DFT results

hexagonal Mg3In (space group P63/mmc, No. 194), Pb replacing In, 1 in 12 / r2SCAN / density of states within about 0.4 eV of the Fermi level: 0.407 states/eV per atom
monoclinic Ag4SiSe4(010) (space group Cm, No. 8), 17.6 Å film / HSE06 / electron affinity: 5.24 eV
1T-HfSe2, Mo replacing Hf, 1 in 9 / r2SCAN+rVV10 / lattice constant a: 3.722 Å / lattice constant c: 6.254 Å / mean distance from the doped site to its 6 nearest neighbours: 2.623 Å / change in volume per atom: -1.748 %
monoclinic Fe5Pd7(100) (space group C2/m, No. 12), 19.8 Å film / r2SCAN / surface energy: 2.16 J/m2
orthorhombic Au3SbBi2(100) (space group Cmcm, No. 63), 13.6 Å film / HSE06 / work function: 4.23 eV
hexagonal CaAu3Zn3 (space group P63/m, No. 176) / HSE06 (remark: doubtful: it includes the strain energy of another functional's geometry) / energy of formation: -0.36 eV/atom
Pt11Al5 (space group P2/m) / r2SCAN+SOC / density of states within about 0.4 eV of the Fermi level: 0.333 states/eV per atom
Ti3RhPt2, thin (110)-oriented layer, about 8 Å thick ({110} on the underlying tetragonal axes), with Pd for the outermost Pt / r2SCAN / density of states within about 0.2 eV of the Fermi level: 0.884 states/eV per atom / spin polarisation near the Fermi level: 7.46 % / largest spin moment on one atom: 1.217 μB